TiMo3Se6Te2 [Imm2], at 8 GPa | TASK | DOS near EF (about ±0.4 eV) 0.343 states/eV per atom
Gd2WO6 [I-42m] | MVS | total magnetic moment per atom 1.56 μB per atom
CoPd2 [Cmcm], spins up-down-up-down | PBEsol | theoretical VBM–CBM gap 0.00 eV
Sr2PtCoSi2 [P-4m2], +1.6% biaxial strain in the (001) plane | r2SCAN (remark: doubtful) | total energy per atom referenced to zero strain 4.053 meV atom⁻¹
ordered MgSn0.5Ge0.5P2 [I-4] | PBEsol | harmonic mean of the directional hole effective masses 0.292 m0 | Voigt–Reuss–Hill shear modulus 28.16 GPa | polycrystalline Young's modulus (Hill) 73.78 GPa | elastic stiffness constant C11 93.54 GPa | elastic stiffness constant C12 50.10 GPa
HfPo [Fm-3m] | r²SCAN+SOC | ΔHf 0.42 eV atom⁻¹
WNi2Si3 [R3m] | BEEF-vdW (remark: doubtful: it includes the strain energy of another functional's geometry) | ΔHf -0.09 eV atom⁻¹
Cs2InCrBr6 [Fm-3m] | HSE06 (remark: not the ground state) | cell length a 11.30 Å | mass per unit volume 4.193 g/cc | mean nearest-neighbour (NN) spacing 2.886 Å
ordered MoS0.5Se1.5 [P3m1], +3% biaxial strain in the (0001) plane | r²SCAN+D3(BJ) | cell length a 3.366 Å | unit-cell parameter c 12.67 Å | mass per unit volume 6.156 g/cc | mean nearest-neighbour (NN) spacing 2.509 Å | shortest Mo–neighbor distance in the first coordination shell 2.443 Å | longest Mo–X distance (X = first-shell neighbor) 2.549 Å
C6H12P2O8 [P-1] | HSE06+D3 | theoretical VBM–CBM gap 3.14 eV
europium(III) oxybromide [P4/nmm], +2.4% uniaxial strain along [001] | rev-vdW-DF2 | mean transverse normal strain -0.435 %
Ba3LaTa4Ir4 [I4mm] | PET-MAD-S 1.6 (machine-learned potential) | elastic stiffness constant C44 18.38 GPa | polycrystalline Poisson's ratio ν (Hill average) 0.246 | polycrystalline P-wave velocity 2.684 km/s | polycrystalline shear wave velocity 1.558 km/s | Debye temperature ΘD from the average sound velocity 171.6 K